DFT results

Crystal  Symmetry  System  Method  Surface energy [J/m2]
KCo2SbAs (100)  I4mm, no. 107  5.7 Å thick film  SevenNet-0 (machine-learned potential)  0.8